First-principles data

amorphous SiO2 with 4.1 OH per nm², reaction O-H* + RuCp2 → O-Ru(C5H5)* + CpH (RuCp2 = bis(cyclopentadienyl)ruthenium) at a full inhibitor layer of bis(dimethylamino)dimethylsilane (bound by SiMe2(NMe2)2 + H* → SiC4H12N* + C2H7N; 2.1 per nm²), less one molecule per cell,, 1.45 nm² cell / r2SCAN+rVV10 (remark: one patch of a glass that a learned potential made; the reference layer relaxed to a lower form; the slab has a lower form) / reacting H-C distance at the transition state: 1.37 Å / reacting Ru-O distance at the transition state: 2.27 Å / reacting O-H distance at the transition state: 1.22 Å / reacting Ru-C distance at the transition state (shortest of 5): 2.27 Å / reacting Ru-C distance at the transition state (longest of 5): 2.98 Å